Simulation summary

Pt5PdGe3 [Amm2] by PET-OMat-S (machine-learned potential) -> ΔHf -0.38 eV/atom
Al3Ni2 [I4/mmm, #139] by r²SCAN+rVV10 -> ΔHf -0.53 eV/atom; vs measured: Al3Ni2 (P-3m1): formation enthalpy -67.5 kcal/mol (298 K)
SnGeSi4N8 [I-4, #82] by r2SCAN meta-GGA (remark: doubtful: two programs disagree under PBEsol) -> ΔHf -0.78 eV/atom
MnAu4Mg3 [I4/mmm] by r2SCAN meta-GGA -> ΔHf -0.55 eV/atom
Ca2YS3 [P-3m1] by TM -> ΔHf -2.24 eV/atom
Bi4Sc5S [I4/mmm, #139] by DFT (PBEsol) -> ΔHf -0.92 eV/atom
As6WO12 [R-3, #148] by HSE06 hybrid DFT -> ΔHf -1.42 eV/atom
Pt2HfS2Se4 [P3m1, #156] by DFT-LDA (remark: doubtful: it includes the strain energy of another functional's geometry) -> ΔHf -0.78 eV/atom
Pb4ZnSSe4 [I4/m, #87] by rSCAN (remark: doubtful: it includes the strain energy of another functional's geometry) -> ΔHf -0.62 eV/atom
Ge8Si7C [R3m, #160] by PET-OMat-S (machine-learned potential) -> ΔHf 0.18 eV/atom
RuCsRb2F6 [Fm-3m, #225] by DFT (PBEsol) -> ΔHf -2.27 eV/atom
ZnCu3Mg2S6 [P2/m, #10] by BLYP (remark: doubtful: it includes the strain energy of another functional's geometry) -> ΔHf -0.56 eV/atom